Computed values

Formula	Space group	System	Theory	Result
NiAgCu2	I4/mmm	-	hybrid DFT (HSE06)	near-Fermi-level density of states (DOS, window half-width ≈ 0.2 eV) 0.264 states/eV per atom; Fermi velocity averaged over the Fermi surface 9.429 10⁵ m/s
KScTi2O6 (0 0 1)	C2/c	film thickness 5.9 Å	hybrid DFT (HSE06)	E_vac − E_VBM 6.74 eV